RPBE on r2SCAN geometries predicts that the Si recoil in ordered Si0.5Ge0.5 (space group F-43m) (PKA coordinated by 4 Ge, 144-atom supercell, 0 K, recoil direction [-1 -0.72 0.65], 11° from the direction to a bonded neighbor, impact parameter 0.5 Å with the Ge atom 2.4 Å ahead, single trajectory, PKA energy 20.6 eV) (remark: not checked against measurements) has a stored defect energy after relaxation of 5.56 eV.